First-principles data

Formula & Space group & Method & Result \\
\hline
IrKTe$_2$ & P6$_3$/mmc & MACE-MPA-0+D3(BJ) (machine-learned potential) & shear modulus (VRH average) 26.15 GPa; Hill-averaged Young's modulus 67.07 GPa; single-crystal elastic constant C11 104.1 GPa; single-crystal elastic constant C12 45.31 GPa; single-crystal elastic constant C13 29.69 GPa; single-crystal elastic constant C33 64.28 GPa \\
AsPtSc & F$\bar{4}$3m & WC & shear modulus (VRH average) 47.23 GPa; Hill-averaged Young's modulus 126.3 GPa; single-crystal elastic constant C11 172.8 GPa; single-crystal elastic constant C12 106.9 GPa; single-crystal elastic constant C44 60.12 GPa; VRH Poisson's ratio 0.337 \\